- perovskite-phase SrTiO3 with Nd occupying 2 of the Sr sites and Al occupying 2 of the Ti sites in 8 formula units, one quasi-random cell, stress-free: LDA (remark: not checked against measurements) energy measured from the phase-separated perovskites 0.75 SrTiO3 + 0.25 NdAlO3 48.7 meV per formula unit